Calculated properties

Calculations on an H atom (neighbours Ga at 1.79 Å (which has 5 O), In at 1.97 Å (5 O); nearest O at 2.45 and 2.56 Å) at an O vacancy with one H 3.7 Å away (charge 0; as H on metal; the missing O was bonded to 2 In and 1 Ga; the metals nearest to the vacant site are In at 2.0 Å, Zn at 2.2 Å, Zn at 2.6 Å, Zn at 2.7 Å and Ga at 2.9 Å) in a-InGaZnO4 model prepared by cooling at 270 K/ps with DFT (r2SCAN) (remark: not checked against measurements; a learned potential made the glass; it may ionize in a larger cell) yield a ¹H a_iso of 32 MHz, a ¹H A-tensor principal value (smallest by absolute value) of 30.2 MHz, a principal hyperfine parameter A_ii of ¹H (second largest in magnitude) of 31.3 MHz and a ¹H hyperfine interaction along the principal axis of strongest coupling of 34.3 MHz.